| crystal | symmetry | theory | remark | energy of mixing from Ru2ZnGe and Fe2ZnGe in the P4/mmm structure [meV/atom] |
|---|---|---|---|---|
| FeRuZnGe | I4/mmm, No. 139 | PET-OMat-S (machine-learned potential) | doubtful: the cell and its end members may not have kept one structure | 6.470 |